We ran HSE06 hybrid DFT on LiSiB [F-43m] and found that its computed band gap is 0.7 eV.

When SiHCl3 [Pnma] is calculated with HSE06 hybrid DFT, the computed band gap is 7.5 eV.